First-principles data

## ZnNiCoZr (F222), ε_biax = +3% in the (110) plane, all other strains zero
PET-OMat-S (machine-learned potential) results
remark: doubtful: it relaxed to a cell whose proportions differ from the given one's by over 8%
energy relative to the unstrained cell: 21.46 meV/atom
mean in-plane stress, positive in tension: 7.697 GPa

## Ta2MnPd9 (P4/mmm)
r2SCAN results
volume: 15.1 Å³ per atom

## NiFe2Si (P4/mmm)
PET-OMat-S (machine-learned potential) results
elastic constant C11: 212.2 GPa
elastic constant C12: 227.4 GPa
elastic constant C13: 109.3 GPa
elastic constant C33: 290.8 GPa
elastic constant C44: 100.2 GPa

## PtPd3V4 (Fmm2)
r2SCAN results
density of states within about 0.2 eV of the Fermi level: 1.158 states/eV per atom

## AlMn5Ti6 (Immm)
optB86b-vdW results
remark: doubtful: it includes the strain energy of another functional's geometry
formation energy: -0.32 eV per atom

## VRu3 (P63/mmc)
MS1 results
density of states within about 0.2 eV of the Fermi level: 1.348 states/eV per atom

## CoRbS2 (R-3m)
PBEsol results
lowest optical phonon at the zone centre (negative if imaginary): 87.18 cm⁻¹

## Au5PtRuFe (Pmm2)
r2SCAN results
volume: 16.3 Å³ per atom

## Hf2La2O5Se2 (I4/mmm)
PBEsol results
remark: without LO-TO splitting
highest zone-center phonon frequency: 864 cm⁻¹

## dicobalt germanide (Pnma)
PBEsol results
theoretical band gap: 0.00 eV
observed: Co2Ge (hexagonal, P63/mmc): band gap 0 eV (metallic, no gap)

## tantalum phosphide (I41md), uniaxial strain ε = +1% along [001]
PET-OMAD-S+D3(BJ) (machine-learned potential) results
volume: 15.0 Å³ per atom

## Ni6PdCo2 (C2/m)
r2SCAN results
lattice constant a: 7.932 Å
lattice constant b: 3.519 Å
lattice constant c: 7.537 Å
density: 9.573 g/cm³
mean distance to the nearest neighbour: 2.447 Å
β of the conventional cell: 108.1 °